crystal  space group  case  method  density of states within about 0.2 eV of the Fermi energy [states/eV per atom]  average Fermi velocity [10⁵ m/s]  E_strained − E_unstrained [meV per atom]  mean biaxial stress (tension positive) [GPa]
Ta2ZnAl  Amm2  +3% biaxial strain in the (001) plane, other dimensions held  PBEsol  0.499  3.779  35.67  11.10